DFT results

Crystal & Symmetry & Case & Functional & E$_{strained}$ − E$_{unstrained}$ [meV atom⁻¹] & avg. in-plane stress (+ = tension) [GPa] \\
\hline
M'-YTaO$_{4}$ & P2/c & under biaxial strain of +1.2% in the (001) plane & PET-MAD-S 1.6 (machine-learned potential) & 2.855 & 3.033 \\